Task: estimate the GGA-PBEsol result for the (110) surface of Al2SiTe (I-42d) (10.5 Å film).
Answer: electron affinity (EA) 4.56 eV

Q: What does sX-LDA give for the (110) surface of cubic lithium iodide (Fm-3m) (slab thickness = 10.5 Å)?
A: The electron affinity (EA) is 2.39 eV.
When LiI (Fm-3m) is measured, the electron affinity is 1.4 eV.

Task: estimate the HISS+SOC result for a 2D sheet of triclinic ZnBi2F12 (P-1) (2-layer-thick film).
Answer: electron affinity (EA) 7.70 eV

Q: What does BEEF-vdW give for the (001) surface of MgAgCl3 (P21/m) (17.7 Å film)?
A: The electron affinity (EA) is 4.01 eV.

Q: What does r²SCAN give for the (11-20) surface of trigonal Mg2CdZnO4 (P3m1) (slab thickness = 8.3 Å)?
A: The electron affinity (EA) is 3.79 eV.

Task: estimate the HSE result for a 2D sheet of tetragonal TlCuSe (P4/nmm) (layer count 1).
Answer: electron affinity (EA) 2.08 eV

Task: estimate the r²SCAN+SOC result for the (100) surface of tetragonal BaMgAsF (P4/nmm) (slab thickness = 8.7 Å).
Answer: electron affinity (EA) 2.15 eV

Q: What does HSE give for the (100) surface of BaH2TeO2F4 (Pmn21) (4.1 Å film)?
A: The electron affinity (EA) is 1.21 eV.

Q: What does r²SCAN+rVV10 give for the (11-20) surface of ZnMoN2 (P63/mmc) (4.3 Å film)?
A: The electron affinity (EA) is 4.15 eV.

Task: estimate the GGA-PBEsol result for the (11-20) surface of rhombohedral B5SbAs4 (R3m) (slab thickness = 6.9 Å).
Answer: electron affinity (EA) 4.82 eV

Q: What does LDA give for the (010) surface of Rb4Hg2O (C2/m) (8.5 Å film) (remark: doubtful: the cells may differ in a second way, such as a distortion that only some of them made, so their differences needn't come from the stated change)?
A: The electron affinity (EA) is 2.02 eV.

Task: estimate the rev-vdW-DF2 result for the (100) surface of orthorhombic MgZn2S2Se (Imm2) (slab thickness = 3.9 Å).
Answer: electron affinity (EA) 3.61 eV

Task: estimate the HISS result for the (10-10) surface of trigonal cesium tin(IV) chloride (P-3m1) (slab thickness = 18.7 Å).
Answer: electron affinity (EA) 2.97 eV

Task: estimate the LDA result for the (010) surface of monoclinic CuAlSSe (Cc) (slab thickness = 7.6 Å).
Answer: electron affinity (EA) 3.95 eV

Task: estimate the AM05 result for the (11-20) surface of rhombohedral InGa3PAs3 (R3m) (slab thickness = 4.0 Å).
Answer: electron affinity (EA) 3.43 eV

Q: What does r²SCAN give for the (11-20) surface of trigonal BaCo2F6 (P-31m) (slab thickness = 5.3 Å)?
A: The electron affinity (EA) is 3.62 eV.

Q: What does TASK give for the (100) surface of monoclinic Ga2Al3P5 (C2) (slab thickness = 8.6 Å)?
A: The electron affinity (EA) is 4.20 eV.

Q: What does LDA give for the (100) surface of monoclinic barium molybdate (P2_1/m) (slab thickness = 13.8 Å)?
A: The electron affinity (EA) is 2.23 eV.

Task: estimate the mTASK result for the (100) surface of orthorhombic TiSi2C3 (Imm2) (slab thickness = 9.4 Å).
Answer: electron affinity (EA) 2.96 eV

Task: estimate the sX-LDA result for a 2D sheet of rhombohedral PbZnTe2 (R3m) (2-layer-thick film) (remark: doubtful).
Answer: electron affinity (EA) 4.47 eV

Q: What does HSE give for the (11-20) surface of CsSrBiBr6 (P312) (7.6 Å film)?
A: The electron affinity (EA) is 2.57 eV.

Q: What does PBEsol+D3(BJ) give for the (11-20) surface of K2Hg2AsSb (P3m1) (9.3 Å film)?
A: The electron affinity (EA) is 3.09 eV.

Q: What does HSE12 give for the (010) surface of monoclinic MgPb2SnSe4 (C2/m) (slab thickness = 4.2 Å)?
A: The electron affinity (EA) is 2.77 eV.

Task: estimate the HISS+SOC result for the (010) surface of orthorhombic Pb4SnS4Se (Imm2) (slab thickness = 11.8 Å).
Answer: electron affinity (EA) 3.39 eV